At the DFT (PBEsol) level, Ca2Zn3In [Cm, #8] shows a DOS near EF (about ±0.2 eV) of 0.484 states/eV per atom, an isotropic shear modulus μ (Hill approximation) of 29.14 GPa, an E_VRH of 73.31 GPa, a Poisson's ratio νH in the Hill approximation of 0.258, a longitudinal wave speed cL in a polycrystal of 4.226 km/s and a vt (polycrystal) of 2.413 km/s.
At the DFT (PBEsol) level, C substituting for B (9-fold site) in V2MoB4 [Immm] (1 in 20) (remark: doubtful: it relaxed to a cell whose proportions differ from the given one's by over 8%) shows a DOS near EF (about ±0.4 eV) of 0.418 states/eV per atom.
At the r2SCAN+SOC level, Ag2Cu2Al [P3m1, #156] shows a DOS near EF (about ±0.4 eV) of 0.261 states/eV per atom.
According to AM05, Lu3ScH4O4Se4 [Cm, #8] (remark: doubtful: it includes the strain energy of another functional's geometry) has a ΔHf of -1.94 eV atom⁻¹.
According to DFT (PBEsol), Rb2Al2Se3S [P1, #1] has a K0 of 16 GPa.
According to DFT (PBEsol), the (001) Au3Ag2In2 surface [P-1, #2] (6.6 Å thick) (remark: doubtful) has a DOS near EF (about ±0.2 eV) of 0.371 states/eV per atom.
At the DFT (r2SCAN) level, a neutral O interstitial in SnSi7C2Ge6 [Imm2] (32-atom cell) shows a largest displacement of a host atom of 0.472 Å.
At the hybrid DFT (HSE06) level, the (001) BiAsS3 surface [Pnma, #62] (13.0 Å thick) shows an E_vac − E_CBM of 4.36 eV.